Calculated properties

1. non-crystalline SiO2 carrying 4.1 OH per nm² of surface, C atom (in a molecule with no bond to the surface; bonded to 3 H and C) of intact adsorbed BuNH2, 0.69 nm⁻² coverage: r²SCAN+rVV10 (remark: one small patch, and a learned potential made the glass; the surface is metastable, as it has a lower form) interatomic distance between bonded C and H atoms 1.09 Å, bond length d(C-C) 1.52 Å, Δz above the uppermost heavy atom of the adsorbate-free surface -1.3 Å